Computed values

Calculations on bis(cyclopentadienyl)ruthenium adsorbed on a full inhibitor layer of acetic acid (bound by AcOH + OH* → C2H3O2* + H2O; 3.4 per nm²) on a-SiO₂ with a surface OH coverage of 4.1 per nm² (A = 1.45 nm² per cell) with r²SCAN+rVV10 (remark: one patch of a glass that a learned potential made; the slab has a lower form) yield a closest H···O contact, H of the molecule to O of an inhibitor of 2.54 Å, a h(Ru) of the precursor above the uppermost heavy atom of the unperturbed layer of 0.3 Å and a Bader charge of the adsorbate of 0.02 e.
Calculations on tetrakis(tert-butoxo)hafnium adsorbed on a full inhibitor layer of acetylacetone (enol) (bound by Hacac → C5H7O2* + ½ H2; 2.5 per nm²) on bare Ru(0001) (1.57 nm² cell) with r²SCAN+rVV10 yield a closest H···O contact, H of the molecule to O of an inhibitor of 2.45 Å, a h(Hf) of the precursor above the uppermost heavy atom of the unperturbed layer of 0.8 Å and a Bader charge of the adsorbate of 0.00 e.